Calculated properties

With HSE06, we obtain for MgLa2 (space group I4/mmm) a DOS near EF (about ±0.2 eV) of 1.065 states/eV per atom, a mean magnitude of the group velocity on the Fermi surface of 2.726 10⁵ m/s, a Hill shear modulus of 17.20 GPa, a Young's modulus E in the Hill approximation of 42.48 GPa, an elastic stiffness c11 of 47.92 GPa and an elastic stiffness c12 of 20.59 GPa.

With r2SCAN, we obtain for NaTlRuF6 (space group F-43m) (remark: doubtful: the average over energy may be far from the value at the Fermi level itself, and can even change the other way) a DOS near EF (about ±0.2 eV) of 0.858 states/eV per atom.

With LDA, we obtain for La4SbP2Se (space group P2/m) a DOS near EF (about ±0.2 eV) of 0.285 states/eV per atom.

With HSE12s, we obtain for Nb8Re (space group I4/mmm) a DOS near EF (about ±0.2 eV) of 0.974 states/eV per atom.

With r2SCAN, we obtain for Hf4AuC2As (space group P-6m2) a DOS near EF (about ±0.2 eV) of 0.420 states/eV per atom.

Calculations on Hf4AlC2Te (space group P-6m2) with vdW-DF-cx yield a DOS near EF (about ±0.2 eV) of 0.209 states/eV per atom.

With PBEsol, we obtain for Mn6O (space group P-31m) (uniaxial ε_[11-20] = -2.25%, ε⊥ = 0) a DOS near EF (about ±0.2 eV) of 1.135 states/eV per atom, a strain energy of 7.228 meV per atom and a uniaxial tensile stress (negative in compression) of -10.51 GPa.

Calculations on InAl2C (space group P6_3/mmc) (external pressure of 2 GPa) with r2SCAN+rVV10 yield a DOS near EF (about ±0.2 eV) of 0.118 states/eV per atom.